First-principles data

Formula & Symmetry & Functional & Remark & Excess enthalpy over a mechanical mixture of R$\bar{3}$m CaGe$_{2}$P$_{2}$ and R$\bar{3}$m CaSn$_{2}$P$_{2}$ [meV per atom] \\
\hline
monoclinic Ca$_{3}$SnGe$_{5}$P$_{6}$ & Cm, No. 8 & PET-OMat-S (machine-learned potential) & doubtful: it includes the strain energy of another functional's geometry & 6.826 \\
Ca3Sn5GeP6 & Cm & HSE06 & doubtful: it includes the strain energy of another functional's geometry & 4.704 \\